DFT results

Ba2BeH6 (No. 5) | hybrid DFT (HSE06) | calculated bandgap energy 3.73 eV
SrHgF3 (No. 164) | G0W0 with spin-orbit coupling | calculated bandgap energy 3.72 eV
SbAsO4 (No. 14) | hybrid DFT (HSE06) | calculated bandgap energy 4.51 eV
Cs2AgTaS4 (No. 5), start: r²SCAN | GW (G₀W₀@r²SCAN) | calculated bandgap energy 4.15 eV
Ni5F12 (No. 10) | r²SCAN+U | calculated bandgap energy 1.30 eV
ZnGaSbTe (R3m) | HSE06 with spin-orbit coupling | calculated bandgap energy 1.05 eV
SnI2F2 (Cmce), start: r²SCAN | GW (G₀W₀@r²SCAN) | calculated bandgap energy 2.38 eV
AgVCl6 (No. 15) | r²SCAN+rVV10 | calculated bandgap energy 0.60 eV
NaReO4 (Cmcm) | hybrid DFT (HSE06) | calculated bandgap energy 5.78 eV
Sc3Pt4Al4 (No. 71) | DFT (PBE) | calculated bandgap energy 0.00 eV
Sn4SF6 (No. 146) | DD-r²SCANH with spin-orbit coupling | calculated bandgap energy 4.04 eV
Cu2PtCl4F2 (No. 12) | hybrid DFT (HSE06) | calculated bandgap energy 2.63 eV